First-principles data

Q: What does DFT (r2SCAN) give for a neutral missing In atom (V_In) (site 4 of 5) in GaIn5P3As3 (Cm, no. 8) (36-site supercell)?
A: The mean outward NN displacement Δr around the defect is -0.132 angstrom and the greatest distance moved by any host atom is 0.249 angstrom.

Task: estimate the LMBJ result for Rh substituting for Mo in 3R-MoS2 (R3m) (7.69% Rh).
Answer: total spin moment m_s of the cell 3 μB and largest on-site spin moment 0.523 μB

Q: What does DFT-PBEsol give for the (101) face of tetragonal scheelite BVO (4.7 Å thick film)?
A: The γ_surf is 0.32 J/m2.

Q: What does PBEsol+DMFT give for the (100) surface of LaRhPF (P4/nmm) (3.9 Å film)?
A: The maximum long-time d-shell magnetic moment in the paramagnetic phase is 0.023 μB, the maximum equal-time d-shell moment is 1.164 μB and the quasiparticle mass renormalisation is 1.044.

Task: estimate the hybrid DFT (HSE06) result for the (101) face of Au2CaSr2 (P4/mbm, no. 127) (11.8 Å thick film).
Answer: work function 2.73 eV

Q: What does DFT-PBEsol give for the (010) face of neodymium dioxide (C2/m, no. 12) (8.0 Å thick film)?
A: The mean distance to the closest neighbouring atom is 1.979 angstrom, the film thickness t from the outermost nuclear positions is 5.995 angstrom and the minimum interatomic distance is 1.468 angstrom.

Q: What does DFT-PBEsol give for TlSrO2Br (P2_1/m, no. 11)?
A: The bulk modulus K is 39 GPa.

Task: estimate the DD-r²SCANH result for Cr substituting for Zn (Cr_Zn) in wurtzite zinc selenide (1-in-18 replacement).
Answer: total spin moment m_s of the cell 4 μB and largest on-site spin moment 3.728 μB

Q: What does hybrid DFT (HSE06) give for a neutral missing N atom (V_N) in K3H2GeNO3 (P-1, no. 2) (40-site supercell)?
A: The mean outward NN displacement Δr around the defect is 0.026 angstrom and the greatest distance moved by any host atom is 1.306 angstrom.

Task: estimate the CHGNet 0.3.0 (machine-learned potential) result for the (001) face of AlVF5 (Immm, no. 71) (11.3 Å thick film).
Answer: γ_surf 0.77 J/m2

Q: What does DFT (LDA) give for a neutral S vacancy (next to 3 Pb) in PbSnS2 (P3m1) (36-atom cell, from the pure elements)?
A: The defect formation energy is 1.98 eV.

Task: estimate the SevenNet-l3i5 (machine-learned potential) result for AuEuAs (P6_3/mmc, no. 194).
Answer: cell volume per atom 24.2 Å³ per atom

Task: estimate the hybrid DFT (HSE06) result for L12-ordered CuAu3.
Answer: density of states within about 0.4 eV of the Fermi energy 0.245 states/eV per atom

Q: What does optB88-vdW give for a neutral Li interstitial in SiGe (P-1) (32-atom cell, Si-rich) (remark: doubtful: it includes the strain energy of another functional's geometry)?
A: The defect formation energy is 0.45 eV.

Q: What does hybrid DFT (HSE06) give for PtTa8 (Fmmm, no. 69) (remark: doubtful: it includes the strain energy of another functional's geometry)?
A: The formation enthalpy is -0.19 eV/atom.

Task: estimate the hybrid DFT (HSE06) result for Sb substituting for Te (site 3 of 4) in NbMo2Se2Te4 (P3m1) (1 in 16) (remark: doubtful: it includes the strain energy of another functional's geometry).
Answer: substitution energy E_sub 1.30 eV